First-principles data

* orthorhombic francium cesium platinum hydride (Fr3CsPt2H4) [Amm2], +1.5% biaxial strain in the (100) plane: HSE06 volume 28.8 Å³ per atom